Hg6S5Se (space group P3m1)
functional: PET-MAD-S 1.6 (machine-learned potential)
volume: 26.7 Å3/atom

ZrTaTi2Si4 (space group Pmmm), -3.6% biaxial strain in the (100) plane
functional: PET-OMAD-S (machine-learned potential)
volume: 14.9 Å3/atom